{"formula": "Sc2CHF", "sg": "No. 166", "xc": "r²SCAN+rVV10", "cell volume per atom [A^3/atom]": 11.8}
{"formula": "ScPdAs", "sg": "No. 62", "xc": "r2SCAN", "E_f [eV per atom]": -1.21}
{"formula": "NiZnAsBr", "sg": "No. 166", "xc": "r²SCAN+rVV10", "calculated density [g cm⁻³]": 5.98, "energy above the convex hull of competing phases [meV/atom]": 77, "cohesive energy Ec [eV per atom]": 3.26, "Fermi-level density of states [per eV per atom]": 0.26}
{"formula": "SrTi3O4", "sg": "No. 2", "xc": "r²SCAN+U", "cell volume per atom [A^3/atom]": 13.6}
{"formula": "NdRuSi2", "sg": "P21/m", "case": "(001) surface", "xc": "r2SCAN", "surface energy σ [J m⁻²]": 1.46}
{"formula": "BaY2Bi2O", "sg": "No. 123", "xc": "r²SCAN+rVV10", "shear modulus G [GPa]": 31, "modulus of elasticity [GPa]": 77}
{"formula": "CoWO3(CO3)", "sg": "P21/c", "xc": "r²SCAN+U", "calculated density [g cm⁻³]": 6.08, "energy above the convex hull of competing phases [meV/atom]": 40}
{"formula": "Co2TiIn", "sg": "No. 194", "xc": "r2SCAN", "cell volume per atom [A^3/atom]": 14.7}
{"formula": "FeTa2Te6", "sg": "No. 12", "xc": "r²SCAN+rVV10", "E_f [eV per atom]": -0.29}
{"formula": "Sr3Y2P4", "sg": "No. 26", "xc": "r2SCAN", "E_f [eV per atom]": -1.49}
{"formula": "titanium dioxide (TiO2)", "sg": "No. 5", "experimental value": "TiO2 (phase not stated): band gap = 3.1 eV (approximate)", "xc": "HSE06", "calculated bandgap energy [eV]": 4.48}
{"formula": "Cr3CoB2", "sg": "No. 42", "xc": "r2SCAN", "E_f [eV per atom]": -0.19}